Calculated properties

(001) La2Co2Ge2C surface [C2/m, monoclinic] / DFT-r2SCAN / workfunction 2.48 eV
(112) HfVAs surface [I4/mmm, tetragonal] / DFT-r2SCAN / workfunction 3.93 eV
Nb4AlC2 [Cmcm], (023) surface / DFT-PBEsol / workfunction 3.81 eV
(201) Pr2ErSi2 surface [P4/mbm, tetragonal] / DFT-r2SCAN / workfunction 3.40 eV
(112) MgPd5Ag2 surface [I4/mmm, tetragonal] / DFT-r2SCAN / workfunction 4.59 eV
(11-20) Pt2Tl3 surface [R-3c, rhombohedral] / DFT-r2SCAN / workfunction 3.90 eV
SrPd2Zn2 [I4/mmm], (101) surface / DFT-r2SCAN / workfunction 2.92 eV
(10-14) CoCu surface [R-3m, rhombohedral] / DFT-r2SCAN / workfunction 4.55 eV
(101) NiBi3 surface [Pnma, orthorhombic], ISPIN = 1 / r2SCAN+rVV10 / workfunction 3.81 eV
(100) NiAl2 surface [I4/mmm, tetragonal], ISPIN = 1 / DFT-r2SCAN / workfunction 4.60 eV
(10-2) Ni4SnGe3 surface [P21/m, monoclinic], ISPIN = 1 / DFT-r2SCAN / workfunction 4.83 eV
(010) La3Ni3Zn surface [Cmcm, orthorhombic], ISPIN = 1 / DFT-r2SCAN / workfunction 2.16 eV
(11-20) MgNi3B2 surface [P6422, hexagonal], ISPIN = 1 / DFT-r2SCAN / workfunction 4.43 eV
Pd5GaAl2 [Cmmm], (221) surface / DFT-r2SCAN / workfunction 4.83 eV
(0001) TiNb2AlB8 surface [P6/mmm, hexagonal] / DFT-r2SCAN / workfunction 4.81 eV
CaAcAl [P63/mmc], (10-12) surface / DFT-r2SCAN / workfunction 3.09 eV
Sc4AgAlSi4 [P4/m], (100) surface / DFT-r2SCAN / workfunction 4.02 eV
(101) YSi3 surface [I4/mmm, tetragonal] / DFT-r2SCAN / workfunction 4.42 eV
C40 NbSi2 [P6222], (11-21) surface / DFT (LDA) / workfunction 4.55 eV; vs lab value: NbSi2 (P6222): work function 4.19 eV (298 K)
Sr2InGe [P21/m], (10-1) surface / DFT-r2SCAN / workfunction 2.49 eV
(10-11) PrPd3Zn2 surface [P6/mmm, hexagonal] / DFT-r2SCAN / workfunction 4.09 eV
(332) BaTl8 surface [I4/mmm, tetragonal] / r2SCAN+rVV10 / workfunction 3.37 eV
(011) Y3Pt4Si4 surface [Immm, orthorhombic] / DFT-r2SCAN / workfunction 3.39 eV
MoIr2 [Cmcm], (310) surface / DFT-r2SCAN / workfunction 4.82 eV
(001) HfZr2C2 surface [Fddd, orthorhombic] / DFT-r2SCAN / workfunction 3.00 eV
(0001) Na6PdSi2 surface [R-3m, rhombohedral] / DFT-r2SCAN / workfunction 2.42 eV
(0001) PdAu2Te6 surface [P-31m, trigonal] / optB86b-vdW / workfunction 4.98 eV
(001) Zr4Cu3 surface [I4/mmm, tetragonal] / DFT-r2SCAN / workfunction 3.99 eV
(01-12) K6PdGe2 surface [R-3m, rhombohedral] / DFT-r2SCAN / workfunction 1.99 eV
Sc3Ni2 [P-1], (20-1) surface, no spin / DFT-r2SCAN / workfunction 3.57 eV
(111) TbTh3 surface [Pm-3m, cubic] / DFT-r2SCAN / workfunction 3.64 eV
(110) YSc2Mg2 surface [I4/mmm, tetragonal] / DFT-r2SCAN / workfunction 3.51 eV